First-principles data

compound	space group	case	theory	remark	result
NiIrV6	Pm-3	Co replacing Ir, 1/4 substitution	r2SCAN+rVV10	-	substitutional energy 1.5 eV
In4BiTe3	I4/mmm	neutral Te vacancy (site 2 of 2), 32-atom cell, from the pure elements	HSE06	doubtful: it includes the strain energy of another functional's geometry	energy of formation 1.6 eV
SnSrSeS	Cm	-	HSE06	-	formation energy from the elements -1.3 eV/atom
Ba2Pb3SrB2N6	I4mm	-	vdW-DF3-opt1	-	volume per atom 19 Å^3/atom
Ga3Co4Mg	R-3m	(11-20) surface plane, 6.1 Å thin film	PBEsol	-	E_surf 1.9 J/m2
TaNb2CN2	P3m1	neutral C vacancy (site 1 of 2), 48-atom cell	r2SCAN	-	D(E) averaged from about 0.4 eV below to about 0.4 eV above E_F 0.312 states/eV per atom
SnRh2	Pnma	(110) surface plane, 5.0 Å thin film	HSE06	-	computed band-gap energy 0.0 eV
In3BiTe4	I4/mmm	neutral Bi vacancy, 32-atom cell	r2SCAN	-	average outward displacement of the defect's nearest neighbors 0.020 Å; largest atomic shift in the host crystal 0.091 Å
Al4CoRh5	P4/mmm	-	r2SCAN	-	elastic modulus C13 164.6 GPa; elastic modulus C33 259.7 GPa; elastic modulus C44 124.7 GPa; maximum spin magnetic moment on a single atom 2.287 μB; Poisson's ratio (Hill) 0.289; longitudinal sound velocity v_l (polycrystalline) 6.348 km s⁻¹
V8Ga2C3N3	P-3m1	-	HSE06	-	K_0 234 GPa
Sn2SSe	R3m	neutral antisite S on the Se sublattice, supercell of 28 atoms	rVV10	-	average outward displacement of the defect's nearest neighbors -0.062 Å; largest atomic shift in the host crystal 0.064 Å
arsenic(III) oxide (As2O3)	-	Si replacing As (site 2 of 2) in a sheet, 1/8 substitution	WC	doubtful	conduction band minimum below the vacuum level 3.0 eV